{"compound": "amorphous Ga-Zn mixed oxide with a molar Ga-to-Zn ratio of 5:1", "system": "Zn atom (bonded to 4 O; 2.71 Å from the defect) at an O vacancy holding two H (charge 0; as two H on metals; the missing O was bonded to 3 Ga; nearest metals Ga at 1.7 Å, Ga at 1.9 Å, Ga at 2.1 Å, Zn at 2.9 Å and Ga at 3.0 Å)", "method": "HSE06 on r²SCAN geometries", "remark": "such values missed their lab check; a learned potential made the glass", "⁶⁷Zn quadrupolar coupling constant C_Q [MHz]": -14.9}
{"compound": "amorphous In-Ga-Zn oxide (In:Ga:Zn = 1:2:1)", "system": "Zn atom (bonded to 5 O; 3.23 Å from the defect) at an O vacancy (charge 0; the missing O was bonded to 1 In, 1 Ga and 1 Zn; nearest metals Ga at 1.6 Å, Zn at 1.8 Å, In at 2.5 Å, Zn at 3.2 Å and Ga at 3.3 Å)", "method": "HSE06 on r²SCAN geometries", "remark": "such values missed their lab check; a learned potential made the glass", "⁶⁷Zn quadrupolar coupling constant C_Q [MHz]": 21.7}
{"compound": "amorphous Ga-Zn mixed oxide with a molar Ga-to-Zn ratio of 1:5", "system": "Zn atom (bonded to 4 O at 1.93 to 2.00 Å), defect-free, quenched sample 3", "method": "r²SCAN with semicore states", "remark": "such values missed their lab check; a learned potential made the glass", "⁶⁷Zn quadrupolar coupling constant C_Q [MHz]": 26.2}
{"compound": "amorphous Ga-Zn mixed oxide with a molar Ga-to-Zn ratio of 1:1", "system": "Zn atom (neighbours O at 1.92, 2.09 and 2.11 Å; H at 1.71 Å; nearest metal Zn at 2.72 Å; 1.71 Å from the defect) at an O vacancy holding two H (charge 0; as two H on metals; the missing O was bonded to 1 Ga and 2 Zn; nearest metals Ga at 1.8 Å, Zn at 2.0 Å, Zn at 2.1 Å, Zn at 2.8 Å and Zn at 3.7 Å)", "method": "HSE06 on r²SCAN geometries", "remark": "such values missed their lab check; a learned potential made the glass; the sign means little, as η is near 1", "⁶⁷Zn quadrupolar coupling constant C_Q [MHz]": -18.9, "EFG tensor asymmetry": 0.89}
{"compound": "amorphous In-Zn oxide (In:Zn = 2:1)", "system": "Zn atom (bonded to 4 O; 3.00 Å from the defect) at interstitial H (charge -1; as H on metal; nearest metals In at 1.9 Å, In at 2.0 Å, Zn at 2.5 Å, Zn at 2.8 Å and In at 3.0 Å)", "method": "r2SCAN", "remark": "such values missed their lab check; a learned potential made the glass; usually not the lowest form at this charge", "⁶⁷Zn quadrupolar coupling constant C_Q [MHz]": 32.3, "EFG tensor asymmetry": 0.83}
{"compound": "amorphous In-Ga-Zn oxide (In:Ga:Zn = 1:4:1)", "system": "Zn atom (bonded to 4 O; to 5 O without the defect; 2.20 Å from the defect) at an O vacancy (charge 0; the missing O was bonded to 1 In, 1 Ga and 1 Zn; nearest metals Ga at 1.5 Å, In at 1.6 Å, Zn at 2.2 Å, Ga at 3.3 Å and Ga at 3.6 Å)", "method": "r2SCAN", "remark": "such values missed their lab check; a learned potential made the glass", "⁶⁷Zn quadrupolar coupling constant C_Q [MHz]": -9.7, "EFG tensor asymmetry": 0.60}
{"compound": "amorphous In-Zn mixed oxide with a molar In-to-Zn ratio of 1:5", "system": "Zn atom (with a share of the trapped electrons; neighbours O at 1.87 and 2.00 Å; nearest metal Zn at 2.35 Å; 1.99 Å from the defect) at an O vacancy holding one H (charge -1; as H on metal; the missing O was bonded to 1 In and 3 Zn; nearest metals Zn at 1.9 Å, Zn at 2.0 Å, Zn at 2.1 Å, In at 2.6 Å and Zn at 3.1 Å)", "method": "r2SCAN", "remark": "such values missed their lab check; a learned potential made the glass; metals trap two of the electrons, and in HSE06 such forms are almost never as stable as charge +1", "⁶⁷Zn quadrupolar coupling constant C_Q [MHz]": 41.5, "EFG tensor asymmetry": 0.80}
{"compound": "amorphous oxide with a metal composition of In:Ga:Zn = 1:1:4", "system": "Zn atom (with a share of the trapped electrons; neighbours O at 2.01, 2.05 and 2.08 Å; nearest metal Zn at 2.44 Å; 4.5 Å from the defect) at interstitial H (charge -1; as a hydroxyl; nearest metals Zn at 2.3 Å, Zn at 2.5 Å, Zn at 2.5 Å, Zn at 2.6 Å and Zn at 2.9 Å)", "method": "HSE06 on r²SCAN geometries", "remark": "such values missed their lab check; a learned potential made the glass; metals trap two of the electrons, and in HSE06 such forms are almost never as stable as charge +1; includes a lasting rearrangement of the glass", "⁶⁷Zn quadrupolar coupling constant C_Q [MHz]": 15.8, "EFG tensor asymmetry": 0.58}
{"compound": "amorphous oxide with a metal composition of In:Ga:Zn = 2:3:1", "system": "Zn atom (bonded to 4 O; 3.20 Å from the defect) at interstitial H (charge +1; as a hydroxyl; nearest metals Ga at 2.5 Å, In at 2.6 Å, In at 2.6 Å, In at 2.8 Å and Zn at 3.2 Å)", "method": "LAK on r²SCAN geometries", "remark": "such values missed their lab check; a learned potential made the glass; includes a lasting rearrangement of the glass; the sign means little, as η is near 1", "⁶⁷Zn quadrupolar coupling constant C_Q [MHz]": 25.6}
{"compound": "amorphous oxide with a metal composition of In:Ga:Zn = 1:3:6", "system": "Zn atom (bonded to 4 O; 3.59 Å from the defect) at interstitial H (charge -1; as a hydroxyl; nearest metals Zn at 2.4 Å, Ga at 2.4 Å, Ga at 2.6 Å, Ga at 2.8 Å and Zn at 3.1 Å)", "method": "LAK on r²SCAN geometries", "remark": "such values missed their lab check; a learned potential made the glass; metals trap two of the electrons, and in HSE06 such forms are almost never as stable as charge +1", "⁶⁷Zn quadrupolar coupling constant C_Q [MHz]": -18.0}
{"compound": "amorphous In-Zn oxide (In:Zn = 1:2)", "system": "Zn atom (bonded to 4 O; 2.93 Å from the defect) at interstitial H (charge -1; as H on metal; nearest metals Zn at 1.7 Å, In at 2.0 Å, Zn at 2.7 Å, In at 2.8 Å and Zn at 2.9 Å)", "method": "r2SCAN", "remark": "such values missed their lab check; a learned potential made the glass; usually not the lowest form at this charge; includes a lasting rearrangement of the glass", "⁶⁷Zn quadrupolar coupling constant C_Q [MHz]": -20.7, "EFG tensor asymmetry": 0.57}
{"compound": "amorphous oxide with a metal composition of In:Ga:Zn = 2:1:3", "system": "Zn atom (bonded to 4 O; 2.78 Å from the defect) at an O vacancy holding two H (charge +2; as one H on metal and a hydroxyl; the missing O was bonded to 3 In and 1 Zn; nearest metals In at 2.1 Å, In at 2.1 Å, Zn at 2.5 Å, In at 2.6 Å and Zn at 3.2 Å)", "method": "LAK on r²SCAN geometries", "remark": "such values missed their lab check; a learned potential made the glass", "⁶⁷Zn quadrupolar coupling constant C_Q [MHz]": -21.1}
{"compound": "amorphous oxide with a metal composition of In:Ga:Zn = 1:1:2", "system": "Zn atom (bonded to 4 O; 3.51 Å from the defect) at an O vacancy (charge 0; the missing O was bonded to 1 In, 1 Ga and 2 Zn; nearest metals Ga at 1.6 Å, In at 1.6 Å, Zn at 2.7 Å, Zn at 2.9 Å and Ga at 3.1 Å)", "method": "r2SCAN", "remark": "such values missed their lab check; a learned potential made the glass; the sign means little, as η is near 1", "⁶⁷Zn quadrupolar coupling constant C_Q [MHz]": 18.8, "EFG tensor asymmetry": 0.92}
{"compound": "amorphous oxide with a metal composition of In:Ga:Zn = 3:1:1", "system": "Zn atom (bonded to 5 O at 2.03 to 2.22 Å), defect-free, quenched sample 6", "method": "r²SCAN with semicore states", "remark": "such values missed their lab check; a learned potential made the glass", "⁶⁷Zn quadrupolar coupling constant C_Q [MHz]": 16.7}
{"compound": "amorphous In-Zn mixed oxide with a molar In-to-Zn ratio of 1:3", "system": "Zn atom (bonded to 4 O at 1.91 to 2.04 Å), defect-free, quenched sample 6", "method": "LAK on r²SCAN geometries", "remark": "such values missed their lab check; a learned potential made the glass", "⁶⁷Zn quadrupolar coupling constant C_Q [MHz]": -10.3}
{"compound": "amorphous oxide with a metal composition of In:Ga:Zn = 4:1:1", "system": "Zn atom (bonded to 4 O; 3.83 Å from the defect) at an O vacancy (charge 0; the missing O was bonded to 4 In; nearest metals In at 1.6 Å, In at 1.9 Å, In at 2.0 Å, In at 2.7 Å and In at 3.6 Å)", "method": "LAK on r²SCAN geometries", "remark": "such values missed their lab check; a learned potential made the glass", "⁶⁷Zn quadrupolar coupling constant C_Q [MHz]": -15.7}
{"compound": "amorphous InGaZnO4 with a low mass density of 4.75 g cm⁻³", "system": "Zn atom (bonded to 4 O; 3.18 Å from the defect) at an O vacancy (charge +2; the missing O was bonded to 1 In and 3 Zn; nearest metals Zn at 2.0 Å, Zn at 2.5 Å, In at 2.5 Å, Zn at 2.9 Å and Zn at 3.2 Å)", "method": "r2SCAN", "remark": "such values missed their lab check; a learned potential made the glass", "⁶⁷Zn quadrupolar coupling constant C_Q [MHz]": 37.7, "EFG tensor asymmetry": 0.19}
{"compound": "amorphous Ga-Zn mixed oxide with a molar Ga-to-Zn ratio of 2:1", "system": "Zn atom (bonded to 5 O; 3.71 Å from the defect) at an O vacancy (charge 0; the missing O was bonded to 2 Ga and 1 Zn; nearest metals Ga at 1.4 Å, Ga at 1.6 Å, Zn at 2.4 Å, Ga at 3.1 Å and Ga at 3.3 Å)", "method": "r2SCAN", "remark": "such values missed their lab check; a learned potential made the glass", "⁶⁷Zn quadrupolar coupling constant C_Q [MHz]": 22.7, "EFG tensor asymmetry": 0.49}
{"compound": "amorphous Ga-Zn mixed oxide with a molar Ga-to-Zn ratio of 1:2", "system": "Zn atom (bonded to 4 O; 3.33 Å from the defect) at an O vacancy with one H 3.9 Å away (charge -1; as H on metal; the missing O was bonded to 1 Ga and 3 Zn; the metals nearest to the vacant site are Zn at 1.5 Å, Zn at 1.6 Å, Zn at 1.8 Å, Zn at 2.0 Å and Zn at 3.3 Å)", "method": "r2SCAN", "remark": "such values missed their lab check; a learned potential made the glass; metals trap two of the electrons, and in HSE06 such forms are almost never as stable as charge +1", "⁶⁷Zn quadrupolar coupling constant C_Q [MHz]": 12.3, "EFG tensor asymmetry": 0.69}
{"compound": "amorphous In-Ga-Zn oxide (In:Ga:Zn = 2:1:2)", "system": "Zn atom (bonded to 4 O; 3.93 Å from the defect) at an O vacancy holding one H (charge -1; as H on metal; the missing O was bonded to 2 In and 2 Zn; nearest metals In at 2.0 Å, Zn at 2.0 Å, In at 2.1 Å, Zn at 2.3 Å and Ga at 3.4 Å)", "method": "HSE06 on r²SCAN geometries", "remark": "such values missed their lab check; a learned potential made the glass; it may ionize in a larger cell; metals trap two of the electrons, and in HSE06 such forms are almost never as stable as charge +1", "⁶⁷Zn quadrupolar coupling constant C_Q [MHz]": -16.9}
{"compound": "amorphous In-Zn mixed oxide with a molar In-to-Zn ratio of 1:1", "system": "Zn atom (bonded to 4 O; to 5 O without the defect; 2.55 Å from the defect) at an O vacancy holding one H (charge +1; as H on metal; the missing O was bonded to 2 In and 2 Zn; nearest metals Zn at 1.9 Å, In at 2.1 Å, Zn at 2.6 Å, In at 3.0 Å and In at 3.6 Å)", "method": "LAK on r²SCAN geometries", "remark": "such values missed their lab check; a learned potential made the glass", "⁶⁷Zn quadrupolar coupling constant C_Q [MHz]": 20.6}
{"compound": "amorphous oxide with a metal composition of In:Ga:Zn = 5:1:6", "system": "Zn atom (bonded to 4 O; 3.80 Å from the defect) at an O vacancy holding one H (charge -1; as H on metal; the missing O was bonded to 4 In; nearest metals In at 1.5 Å, In at 2.1 Å, In at 2.2 Å, In at 2.5 Å and Zn at 3.7 Å)", "method": "HSE06 on r²SCAN geometries", "remark": "such values missed their lab check; a learned potential made the glass; it may ionize in a larger cell; metals trap two of the electrons, and in HSE06 such forms are almost never as stable as charge +1", "⁶⁷Zn quadrupolar coupling constant C_Q [MHz]": 13.9}
{"compound": "amorphous oxide with a metal composition of In:Ga:Zn = 1:3:2", "system": "Zn atom (bonded to 4 O; 2.28 Å from the defect) at an O vacancy (charge 0; the missing O was bonded to 2 In and 2 Zn; nearest metals Zn at 1.4 Å, In at 1.8 Å, Zn at 2.3 Å, In at 3.1 Å and Zn at 3.2 Å)", "method": "HSE06 on r²SCAN geometries", "remark": "such values missed their lab check; a learned potential made the glass", "⁶⁷Zn quadrupolar coupling constant C_Q [MHz]": -30.0}
{"compound": "amorphous In-Zn oxide (In:Zn = 5:1)", "system": "Zn atom (bonded to 5 O; 3.71 Å from the defect) at an O vacancy holding one H (charge -1; as H on metal; the missing O was bonded to 4 In; nearest metals In at 1.9 Å, In at 2.0 Å, In at 2.3 Å, In at 2.9 Å and Zn at 3.7 Å)", "method": "LAK on r²SCAN geometries", "remark": "such values missed their lab check; a learned potential made the glass; it may ionize in a larger cell; metals trap two of the electrons, and in HSE06 such forms are almost never as stable as charge +1; the sign means little, as η is near 1", "⁶⁷Zn quadrupolar coupling constant C_Q [MHz]": 17.5}